Computed values

Compound & Symmetry & System & Functional & Remark & Result \\
\hline
IrCuAl2 & Cmme & r2SCAN structure, axes a < c < b & PBEsol + Boltzmann transport with a constant relaxation time & the same calculation in r2SCAN missed its lab check on Hall coefficients for a constant mean free path; a component's sign depends on the scattering that is assumed; so anisotropic that a polycrystal's value can lie far from the mean & low-field ordinary Hall constant at 295 K for a field applied along the a direction (positive if hole-like) 60.1 ×10⁻¹⁰ m³/C; normal Hall coefficient at 295 K (low field along b, negative for n-type conduction) 31.0 ×10⁻¹⁰ m³/C; low-field ordinary R$_{H}$ (295 K, H ∥ c) 26.1 ×10⁻¹⁰ m³/C; ordinary R$_{H}$ at 295 K (low-field limit, directional average, negative if electron-like) 39.1 ×10⁻¹⁰ m³/C \\
La$_{3}$Cu$_{4}$P$_{4}$O$_{2}$ & I4/mmm & at the r2SCAN equilibrium geometry & HSE06 + Boltzmann transport with a constant relaxation time & the same calculation in r2SCAN missed its lab check on Hall coefficients for a constant mean free path; a component's sign depends on the scattering that is assumed; may not be converged; so anisotropic that a polycrystal's value can lie far from the mean & low-field ordinary Hall constant at 295 K for a field applied along the a direction (positive if hole-like) 5.81 ×10⁻¹⁰ m³/C; low-field ordinary R$_{H}$ (295 K, H ∥ c) -1.43 ×10⁻¹⁰ m³/C; ordinary R$_{H}$ at 295 K (low-field limit, directional average, negative if electron-like) 3.40 ×10⁻¹⁰ m³/C \\
ThCr2Si2-type SrPd$_{2}$Sb$_{2}$ & - & at the r2SCAN equilibrium geometry & HSE06 + Boltzmann transport with a constant mean free path & the same calculation in r2SCAN missed its lab check & low-field ordinary Hall constant at 295 K for a field applied along the a direction (positive if hole-like) 1.01 ×10⁻¹⁰ m³/C; low-field ordinary R$_{H}$ (295 K, H ∥ c) -0.825 ×10⁻¹⁰ m³/C; ordinary R$_{H}$ at 295 K (low-field limit, directional average, negative if electron-like) 0.400 ×10⁻¹⁰ m³/C \\
C14 Laves phase LuRe$_{2}$ & - & at the r2SCAN equilibrium geometry & LAK + Boltzmann transport with a constant mean free path & the same calculation in r2SCAN missed its lab check; the mean Hall coefficient's sign depends on the scattering that is assumed & low-field ordinary Hall constant at 295 K for a field applied along the a direction (positive if hole-like) -1.87 ×10⁻¹⁰ m³/C; low-field ordinary R$_{H}$ (295 K, H ∥ c) 1.26 ×10⁻¹⁰ m³/C; ordinary R$_{H}$ at 295 K (low-field limit, directional average, negative if electron-like) -0.827 ×10⁻¹⁰ m³/C \\
YRu$_{2}$Si$_{2}$ & I4/mmm & at the r2SCAN equilibrium geometry & PBEsol + Boltzmann transport with a constant relaxation time & the same calculation in r2SCAN missed its lab check on Hall coefficients for a constant mean free path & low-field ordinary Hall constant at 295 K for a field applied along the a direction (positive if hole-like) 2.23 ×10⁻¹⁰ m³/C; low-field ordinary R$_{H}$ (295 K, H ∥ c) 1.78 ×10⁻¹⁰ m³/C; ordinary R$_{H}$ at 295 K (low-field limit, directional average, negative if electron-like) 2.08 ×10⁻¹⁰ m³/C \\
D019 MoRh$_{3}$ & P6$_{3}$/mmc & at the r2SCAN equilibrium geometry & r2SCAN + Boltzmann transport with a constant relaxation time & this method missed its lab check on Hall coefficients for a constant mean free path & low-field ordinary Hall constant at 295 K for a field applied along the a direction (positive if hole-like) 3.10 ×10⁻¹⁰ m³/C; low-field ordinary R$_{H}$ (295 K, H ∥ c) 6.58 ×10⁻¹⁰ m³/C; ordinary R$_{H}$ at 295 K (low-field limit, directional average, negative if electron-like) 4.26 ×10⁻¹⁰ m³/C \\
LuAuSi & P-6m2 & at the r2SCAN equilibrium geometry & HSE06 + Boltzmann transport with a constant relaxation time & the same calculation in r2SCAN missed its lab check on Hall coefficients for a constant mean free path; the mean Hall coefficient's sign depends on the scattering that is assumed & low-field ordinary Hall constant at 295 K for a field applied along the a direction (positive if hole-like) 41.9 ×10⁻¹⁰ m³/C; low-field ordinary R$_{H}$ (295 K, H ∥ c) 112 ×10⁻¹⁰ m³/C; ordinary R$_{H}$ at 295 K (low-field limit, directional average, negative if electron-like) 65.3 ×10⁻¹⁰ m³/C \\
AuCd-type MoPt & - & r2SCAN-relaxed structure, b < a < c & HSE06 + Boltzmann transport with a constant mean free path & the same calculation in r2SCAN missed its lab check; so anisotropic that a polycrystal's value can lie far from the mean & low-field ordinary Hall constant at 295 K for a field applied along the a direction (positive if hole-like) 2.86 ×10⁻¹⁰ m³/C; normal Hall coefficient at 295 K (low field along b, negative for n-type conduction) 3.48 ×10⁻¹⁰ m³/C; low-field ordinary R$_{H}$ (295 K, H ∥ c) 0.786 ×10⁻¹⁰ m³/C; ordinary R$_{H}$ at 295 K (low-field limit, directional average, negative if electron-like) 2.37 ×10⁻¹⁰ m³/C \\
BaMg$_{4}$Si$_{3}$ & P4/mmm & at the r2SCAN equilibrium geometry & r2SCAN with spin–orbit coupling + Boltzmann transport with a constant relaxation time & the same calculation in r2SCAN missed its lab check on Hall coefficients for a constant mean free path & low-field ordinary Hall constant at 295 K for a field applied along the a direction (positive if hole-like) 47.8 ×10⁻¹⁰ m³/C; low-field ordinary R$_{H}$ (295 K, H ∥ c) -72.8 ×10⁻¹⁰ m³/C; ordinary R$_{H}$ at 295 K (low-field limit, directional average, negative if electron-like) 7.58 ×10⁻¹⁰ m³/C \\
Au$_{2}$PbP$_{2}$ & Cmcm & r2SCAN-optimized geometry with lattice parameters a < c < b & r2SCAN + Boltzmann transport with a constant relaxation time & this method missed its lab check on Hall coefficients for a constant mean free path & low-field ordinary Hall constant at 295 K for a field applied along the a direction (positive if hole-like) 3.82 ×10⁻¹⁰ m³/C; normal Hall coefficient at 295 K (low field along b, negative for n-type conduction) -1.52 ×10⁻¹⁰ m³/C; low-field ordinary R$_{H}$ (295 K, H ∥ c) 0.221 ×10⁻¹⁰ m³/C; ordinary R$_{H}$ at 295 K (low-field limit, directional average, negative if electron-like) 0.840 ×10⁻¹⁰ m³/C \\
WNi4 & I4/m & r2SCAN structure & PBEsol + Boltzmann transport with a constant relaxation time & the same calculation in r2SCAN missed its lab check on Hall coefficients for a constant mean free path & low-field ordinary Hall constant at 295 K for a field applied along the a direction (positive if hole-like) 3.39 ×10⁻¹⁰ m³/C; low-field ordinary R$_{H}$ (295 K, H ∥ c) 0.819 ×10⁻¹⁰ m³/C; ordinary R$_{H}$ at 295 K (low-field limit, directional average, negative if electron-like) 2.54 ×10⁻¹⁰ m³/C \\
SrCd2Ga2 & I4/mmm & r2SCAN structure & HSE06 + Boltzmann transport with a constant relaxation time & the same calculation in r2SCAN missed its lab check on Hall coefficients for a constant mean free path & low-field ordinary Hall constant at 295 K for a field applied along the a direction (positive if hole-like) 0.764 ×10⁻¹⁰ m³/C; low-field ordinary R$_{H}$ (295 K, H ∥ c) 0.087 ×10⁻¹⁰ m³/C; ordinary R$_{H}$ at 295 K (low-field limit, directional average, negative if electron-like) 0.538 ×10⁻¹⁰ m³/C \\
HfSiSe & P4/nmm & at the r2SCAN equilibrium geometry & PBEsol + Boltzmann transport with a constant relaxation time & the same calculation in r2SCAN missed its lab check on Hall coefficients for a constant mean free path; so anisotropic that a polycrystal's value can lie far from the mean & low-field ordinary Hall constant at 295 K for a field applied along the a direction (positive if hole-like) -15.5 ×10⁻¹⁰ m³/C; low-field ordinary R$_{H}$ (295 K, H ∥ c) 3.35 ×10⁻¹⁰ m³/C; ordinary R$_{H}$ at 295 K (low-field limit, directional average, negative if electron-like) -9.22 ×10⁻¹⁰ m³/C \\
Zr$_{5}$AgPb$_{3}$ & P6$_{3}$/mcm & at the r2SCAN equilibrium geometry & r2SCAN with spin–orbit coupling + Boltzmann transport with a constant relaxation time & the same calculation in r2SCAN missed its lab check on Hall coefficients for a constant mean free path; the mean Hall coefficient's sign depends on the scattering that is assumed; so anisotropic that a polycrystal's value can lie far from the mean & low-field ordinary Hall constant at 295 K for a field applied along the a direction (positive if hole-like) -5.39 ×10⁻¹⁰ m³/C; low-field ordinary R$_{H}$ (295 K, H ∥ c) 6.69 ×10⁻¹⁰ m³/C; ordinary R$_{H}$ at 295 K (low-field limit, directional average, negative if electron-like) -1.36 ×10⁻¹⁰ m³/C \\
KAu$_{4}$In$_{6}$ & P-6m2 & at the r2SCAN equilibrium geometry & r2SCAN + Boltzmann transport with a constant relaxation time & this method missed its lab check on Hall coefficients for a constant mean free path & low-field ordinary Hall constant at 295 K for a field applied along the a direction (positive if hole-like) 1.96 ×10⁻¹⁰ m³/C; low-field ordinary R$_{H}$ (295 K, H ∥ c) 7.13 ×10⁻¹⁰ m³/C; ordinary R$_{H}$ at 295 K (low-field limit, directional average, negative if electron-like) 3.69 ×10⁻¹⁰ m³/C \\
BaCuBi & P6$_{3}$/mmc & at the r2SCAN equilibrium geometry & r2SCAN with spin–orbit coupling + Boltzmann transport with a constant mean free path & the same calculation in r2SCAN missed its lab check; without dispersion, so weakly bound layers or chains may lie too far apart; its Fermi surface is small, so slight doping could change this greatly; it has a gap, or nearly one, in some functional, so may be no metal; so anisotropic that a polycrystal's value can lie far from the mean & low-field ordinary Hall constant at 295 K for a field applied along the a direction (positive if hole-like) -251 ×10⁻¹⁰ m³/C; low-field ordinary R$_{H}$ (295 K, H ∥ c) 67.3 ×10⁻¹⁰ m³/C; ordinary R$_{H}$ at 295 K (low-field limit, directional average, negative if electron-like) -145 ×10⁻¹⁰ m³/C \\
Rh$_{2}$Ge & Pnma & r2SCAN-relaxed structure, b < a < c & PBEsol + Boltzmann transport with a constant relaxation time & the same calculation in r2SCAN missed its lab check on Hall coefficients for a constant mean free path & low-field ordinary Hall constant at 295 K for a field applied along the a direction (positive if hole-like) 2.51 ×10⁻¹⁰ m³/C; normal Hall coefficient at 295 K (low field along b, negative for n-type conduction) -0.756 ×10⁻¹⁰ m³/C; low-field ordinary R$_{H}$ (295 K, H ∥ c) -4.12 ×10⁻¹⁰ m³/C; ordinary R$_{H}$ at 295 K (low-field limit, directional average, negative if electron-like) -0.789 ×10⁻¹⁰ m³/C \\
HfIr$_{3}$ & Pm-3m & at the r2SCAN equilibrium geometry & r2SCAN + Boltzmann transport with a constant relaxation time & this method missed its lab check on Hall coefficients for a constant mean free path & ordinary Hall coefficient R$_{0}$ in the weak-field limit at 295 K (negative for electron-like carriers) 2.12 ×10⁻¹⁰ m³/C \\
YOsB$_{2}$ & Pnma & r2SCAN-relaxed structure, b < a < c & PBEsol + Boltzmann transport with a constant relaxation time & the same calculation in r2SCAN missed its lab check on Hall coefficients for a constant mean free path; a component's sign depends on the scattering that is assumed & low-field ordinary Hall constant at 295 K for a field applied along the a direction (positive if hole-like) -11.6 ×10⁻¹⁰ m³/C; normal Hall coefficient at 295 K (low field along b, negative for n-type conduction) -6.28 ×10⁻¹⁰ m³/C; low-field ordinary R$_{H}$ (295 K, H ∥ c) -5.85 ×10⁻¹⁰ m³/C; ordinary R$_{H}$ at 295 K (low-field limit, directional average, negative if electron-like) -7.89 ×10⁻¹⁰ m³/C \\
Li$_{4}$La$_{3}$Ge$_{4}$ & Immm & relaxed using the r2SCAN functional, a the shortest axis and c the longest & r2SCAN with spin–orbit coupling + Boltzmann transport with a constant mean free path & the same calculation in r2SCAN missed its lab check; so anisotropic that a polycrystal's value can lie far from the mean & low-field ordinary Hall constant at 295 K for a field applied along the a direction (positive if hole-like) -5.88 ×10⁻¹⁰ m³/C; normal Hall coefficient at 295 K (low field along b, negative for n-type conduction) 14.1 ×10⁻¹⁰ m³/C; low-field ordinary R$_{H}$ (295 K, H ∥ c) 15.3 ×10⁻¹⁰ m³/C; ordinary R$_{H}$ at 295 K (low-field limit, directional average, negative if electron-like) 7.86 ×10⁻¹⁰ m³/C \\
LaPt$_{5}$ & P6/mmm & at the r2SCAN equilibrium geometry & HSE06 + Boltzmann transport with a constant relaxation time & the same calculation in r2SCAN missed its lab check on Hall coefficients for a constant mean free path; so anisotropic that a polycrystal's value can lie far from the mean & low-field ordinary Hall constant at 295 K for a field applied along the a direction (positive if hole-like) 0.146 ×10⁻¹⁰ m³/C; low-field ordinary R$_{H}$ (295 K, H ∥ c) 3.22 ×10⁻¹⁰ m³/C; ordinary R$_{H}$ at 295 K (low-field limit, directional average, negative if electron-like) 1.17 ×10⁻¹⁰ m³/C \\
Y$_{3}$Ag$_{3}$Ga$_{8}$ & Immm & relaxed using the r2SCAN functional, a the shortest axis and c the longest & PBEsol + Boltzmann transport with a constant relaxation time & the same calculation in r2SCAN missed its lab check on Hall coefficients for a constant mean free path & low-field ordinary Hall constant at 295 K for a field applied along the a direction (positive if hole-like) -15.5 ×10⁻¹⁰ m³/C; normal Hall coefficient at 295 K (low field along b, negative for n-type conduction) -5.38 ×10⁻¹⁰ m³/C; low-field ordinary R$_{H}$ (295 K, H ∥ c) -15.3 ×10⁻¹⁰ m³/C; ordinary R$_{H}$ at 295 K (low-field limit, directional average, negative if electron-like) -12.1 ×10⁻¹⁰ m³/C \\
Pd$_{5}$ZnP & P4/mmm & at the r2SCAN equilibrium geometry & LAK + Boltzmann transport with a constant mean free path & the same calculation in r2SCAN missed its lab check & low-field ordinary Hall constant at 295 K for a field applied along the a direction (positive if hole-like) 3.50 ×10⁻¹⁰ m³/C; low-field ordinary R$_{H}$ (295 K, H ∥ c) -0.100 ×10⁻¹⁰ m³/C; ordinary R$_{H}$ at 295 K (low-field limit, directional average, negative if electron-like) 2.30 ×10⁻¹⁰ m³/C \\
LiMgPdSn & F-43m & at the r2SCAN equilibrium geometry & PBEsol + Boltzmann transport with a constant relaxation time & the same calculation in r2SCAN missed its lab check on Hall coefficients for a constant mean free path & ordinary Hall coefficient R$_{0}$ in the weak-field limit at 295 K (negative for electron-like carriers) 2.01 ×10⁻¹⁰ m³/C \\